Simulation summary

formula  space group  system  method  result  experimental value
RuSi  P63/mmc, #194  relaxed from the NiAs structure type  SCAN  ΔE_f -0.41 eV per atom  RuSi (phase not stated): formation enthalpy = -84.5 kJ/mol (298 K)
ordered In0.2Ga0.8Sb  R3m, #160  -  r2SCAN  ΔE_f -0.21 eV per atom  -
Ir5Co3Al8  Amm2, #38  under biaxial strain of +2% in the (100) plane  LDA  longest center-to-vertex distance in the Co coordination polyhedron 3.008 Å; ε_⊥ (normal to the (100) plane) -1.641 %  -
ordered LiCl0.5I0.5  R-3m, #166  -  HSE06@PBE  theoretical E_g (direct) 4.269 eV  -
Li6MnO4  P42/nmc  -  r2SCAN  largest local spin magnetic moment μ_spin 4.380 Bohr magnetons  -
KYSn2O6  Amm2, #38  under an applied pressure of 2.5 GPa  r2SCAN  longest center-to-vertex distance in the Y coordination polyhedron 2.425 Å; relative volume variation -1.634 %  -
Sc8AlInN10  P4/m, #83  -  PBEsol  reciprocal of the direction-averaged inverse hole effective mass 0.402 m_e  -
Mn3Fe3Ga2  Amm2, #38  under biaxial strain of -1.5% in the (010) plane  PBEsol  DOS spin polarization near E_F 12.71 %; largest local spin magnetic moment μ_spin 2.036 Bohr magnetons; half-trace of the in-plane stress tensor (compression negative) -1.555 GPa  -
FePt9  P-6m2, #187  -  EAM (force field)  lowest optical phonon frequency at Γ (imaginary shown as negative) 21.27 cm-1  -
AlBN2  Amm2  -  LDA  theoretical band gap 2.26 eV  -
ordered Sc0.8Al0.2N  R-3m, #166  -  PBE  a-axis lattice constant 3.137 Å; unit cell dimension c 38.26 Å; mass per unit volume 4.229 g cm⁻³; average nearest-neighbour interatomic distance 2.206 Å; minimum first-shell distance around Al 2.136 Å; longest center-to-vertex distance in the Al coordination polyhedron 2.136 Å  -
In4Al2P5Sb  Pm, #6  uniaxial [001] strain of -3%  PBE+D3(BJ)  m_e* 0.10 m_e  -